When Al2Ga2InN5 [R3m] is calculated with MACE-MPA-0+D3(BJ) (machine-learned potential), the lowest optical phonon at the zone centre (negative if imaginary) is 72.39 cm⁻¹.

We ran PET-OMat-S (machine-learned potential) on NiKO2 [I-42d] and found that its lowest optical phonon at the zone centre (negative if imaginary) is 97.91 cm⁻¹.

We ran GFN1-xTB (tight binding) on ZrSSe [P3m1] (remark: doubtful: it relaxed to a cell whose proportions differ from the given one's by over 8%) and found that its lowest optical phonon at the zone centre (negative if imaginary) is 124.4 cm⁻¹.

When LaGeNO2 [Pmma] is calculated with MACE-MPA-0 (machine-learned potential), the lowest optical phonon at the zone centre (negative if imaginary) is -150.4 cm⁻¹.

We ran MACE-MPA-0+D3(BJ) (machine-learned potential) on 1T-HfSe2 ([11-20]–[0001] shear strain: +3.6%) and found that its lowest optical phonon at the zone centre (negative if imaginary) is 120.7 cm⁻¹.

We ran GFN1-xTB (tight binding) on ordered In0.875Al0.125N [Cm] and found that its lowest optical phonon at the zone centre (negative if imaginary) is 64.98 cm⁻¹.

We ran PBEsol on CdCu [Pm-3m] (+1.5% (001) biaxial strain, out-of-plane dimension fixed) and found that its lowest optical phonon at the zone centre (negative if imaginary) is 155.0 cm⁻¹.

We ran PBE on NiCoF4 [Cmmm] and found that its lowest optical phonon at the zone centre (negative if imaginary) is 80.37 cm⁻¹.